Formula & Space group & Case & Method & Remark & Result \\
\hline
V$_4$AuSiC$_2$ & P$\bar{6}$m2, #187 & - & hybrid DFT (HSE06) & doubtful: it includes the strain energy of another functional's geometry & formation energy per atom -0.5 eV atom⁻¹ \\
zirconium molybdenum aluminum nitride (Zr$_3$MoAl$_2$N$_2$) & P3m1, #156 & - & DFT (r2SCAN) & - & a 3.195 angstrom; lattice constant c 14.05 angstrom; mass density 6.039 g cm⁻³; average distance from each atom to its closest neighbor 2.379 angstrom; separation of the closest pair of atoms 2.140 angstrom \\
lithium indium fluoride (LiInF$_3$) & - & (001)-oriented slab, about 13 Å thick (on the ordered crystal's own axes), with Tl for the outermost In & TASK & - & vacuum work function 6.4 eV \\
cadmium tin telluride (CdSn$_2$Te$_3$) & I4/mmm, #139 & (100)-oriented surface, 8.8 Å film & hybrid DFT (HSE06) & - & calculated band gap E$_g$ 0.7 eV \\
Sr-Cu compound Sr$_5$Cu$_3$ & Fmmm, #69 & neutral vacant copper site (Va$_\text{Cu}$) (8-fold site), 32-atom cell & vdW-DF & - & density of electronic states g(E) within roughly 0.4 eV on either side of the Fermi level 0.717 states/eV per atom \\
Y$_3$RhPd$_2$InSn$_2$(110) surface & Amm2, #38 & 3.6 Å film & DFT (PBEsol) & - & vacuum work function 3.3 eV \\
strontium platinum zinc germanide (SrPt$_2$ZnGe) & - & (100)-oriented slab, about 9 Å thick (on the ordered crystal's own axes), with Ir for the outermost Pt & BEEF-vdW & - & vacuum work function 4.0 eV \\
ZrV3Ni8Ga4 & Pm-3m & - & PET-OMat-S (machine-learned potential) & - & formation energy per atom -0.3 eV atom⁻¹ \\
AuGeP$_2$(110) surface & I$\bar{4}$2d, #122 & 7.8 Å film & hybrid DFT (HSE06) & - & electron affinity 5.0 eV \\
BaSrSbCl & R3m, #160 & - & hybrid DFT (HSE06) & - & bulk modulus B$_0$ 22 GPa \\
Ba-Au-Ga-Al compound BaAu$_2$GaAl & I$\bar{4}$m2, #119 & neutral hydrogen at an interstitial site (H$_\text{i}$), 25-atom cell & WC & - & density of electronic states g(E) within roughly 0.4 eV on either side of the Fermi level 0.481 states/eV per atom \\
Ti-Pd-In compound TiPd$_2$In & Fm$\bar{3}$m, #225 & (110)-oriented surface, 4.5 Å film & hybrid DFT (HSE06) & - & vacuum work function 4.2 eV \\
Ca-Ag compound Ca$_2$Ag & Pnma, #62 & (110)-oriented surface, 7.1 Å film & hybrid DFT (HSE06) & - & density of electronic states g(E) within roughly 0.2 eV on either side of the Fermi level 0.705 states/eV per atom \\
AsSBr & P2$_1$/m, #11 & nanosheet, 1 layer & rVV10 & - & calculated minimum direct band gap 1.740 eV \\
FrAgSnCl6 & P312 & - & hybrid DFT (HSE06) & - & formation energy per atom -1.2 eV atom⁻¹ \\
Au-Ni-Sn compound AuNi$_3$Sn$_3$ & Cm, #8 & (010)-oriented surface, 6.0 Å film & EV93 & - & density of electronic states g(E) within roughly 0.2 eV on either side of the Fermi level 0.672 states/eV per atom \\
hafnium molybdenum arsenide (HfMoAs) & P31m, #157 & tin dopant on an arsenic site (Sn$_\text{As}$) (9-fold site), 1 in 9 & r2SCAN+SOC & doubtful: it includes the strain energy of another functional's geometry & substitution energy 2.0 eV \\
Ba$_4$PI$_5$ & P$\bar{1}$, #2 & selenium dopant on an iodine site (Se$_\text{I}$) (site 3 of 3), 1 in 15 & DFT (PBEsol) & - & total spin moment m$_s$ of the cell 1 μB; max. atomic spin moment m$_s$ 0.441 μB \\
RbLi2F3 & Immm & (100) surface, 9.6 Å film & HISS & - & ionisation energy 9.2 eV \\
Ni8N & Fm-3m & (111) surface, 8.2 Å film & optPBE-vdW & - & net spin moment 0.3 μB/atom \\
rubidium scandium thallium chloride (RbScTl$_2$Cl$_6$) & R3, #146 & - & SOGGA11-X & - & calculated maximum gap around the Fermi energy 6.632 eV; calculated ε(lowest unoccupied) − ε(highest occupied) 6.632 eV \\
Ca$_4$Sn$_3$GeN$_8$ & R$\bar{3}$m, #166 & indium dopant on a tin site (In$_\text{Sn}$), 1 in 6 & DFT (r2SCAN) & - & a 6.544 angstrom; lattice constant c 16.44 angstrom; ⟨d⟩ from the doped site to its 6 NNs 2.290 angstrom; relative change in volume per atom 0.514 % \\
Mo3S2Se4 & - & As substituting for S (site 2 of 2) in a sheet, 16.7% As & DFT (r2SCAN) & doubtful & electron affinity 5.4 eV \\
Fe-Pt-Pd-Ni compound Fe$_5$Pt$_2$Pd$_2$Ni & P4mm, #99 & - & DFT (r2SCAN) & - & atomic volume 13 Å^3/atom \\